DFT results

trigonal Cu2InGaO4 (space group P-3m1), under uniaxial strain of +1.5% in the [0001] direction, other dimensions fixed by PBEsol → ΔE vs. the undeformed cell 3.268 meV atom⁻¹, axial stress under uniaxial loading (tensile positive) 5.953 GPa
tetragonal Li3Ti8O16 (space group P-4m2), -1.5% [001] uniaxial strain by PBEsol → N(E) within ~0.4 eV of EF 0.286 states/eV per atom, ΔE vs. the undeformed cell 1.055 meV atom⁻¹, axial stress under uniaxial loading (tensile positive) -1.988 GPa
marcasite-type RuAs2 (space group Pnnm), +0.75% [010] uniaxial strain by r2SCAN → hole effective mass (harmonic mean over directions) 0.292 mₑ, ΔE vs. the undeformed cell 1.057 meV atom⁻¹, axial stress under uniaxial loading (tensile positive) 2.673 GPa
orthorhombic In3P2As (space group C222) by AM05 (remark: doubtful: it includes the strain energy of another functional's geometry) → formation energy from the elements -0.22 eV/atom
cubic SrYZnTaO6 (space group F-43m), at the lattice parameters of SrLaZnTaO6 by PBE → calculated direct band gap 2.918 eV
monoclinic MgNiO2 (space group C2/m), +1.5% biaxial strain parallel to (001) by PBE (remark: doubtful) → lattice constant a 15.73 Å, b 3.039 Å, unit cell dimension c 5.109 Å, theoretical density 4.982 g/cc, average nearest-neighbour interatomic distance 2.084 Å, shortest Mg nearest-neighbour distance 2.073 Å
trigonal HfTiNbN3 (space group P3m1), -0.8% biaxial strain parallel to (0001) by optB88-vdW → N(E) within ~0.2 eV of EF 0.415 states/eV per atom, ΔE vs. the undeformed cell 1.921 meV atom⁻¹, half-trace of the in-plane stress tensor (compression negative) -3.517 GPa
HfPtS2Se2 (space group P3m1) by LDA → average volume per atom 20.2 A^3/atom
C14 Laves phase TiFe2 (space group P63/mmc), -1% biaxial strain parallel to (11-20) by PBEsol (remark: doubtful) → ΔE vs. the undeformed cell 2.757 meV atom⁻¹
cubic Zr3NbN4 (space group Pm-3m) by PBE → theoretical density 7.441 g/cc, average nearest-neighbour interatomic distance 2.276 Å, lattice constant a 4.552 Å, average Zr-site bond length (6 nearest neighbors) 2.276 Å
cubic NiSi2 (space group Fm-3m), -2% [110] uniaxial strain by PBEsol → N(E) within ~0.2 eV of EF 0.297 states/eV per atom, ⟨vF⟩ 6.462 10⁵ m/s, ΔE vs. the undeformed cell 2.428 meV atom⁻¹, axial stress under uniaxial loading (tensile positive) -3.232 GPa
rhombohedral AgCrSeTe (space group R3m), pressurized to 8 GPa by PBEsol (remark: doubtful) → largest Ag–ligand distance in the first coordination shell 2.730 Å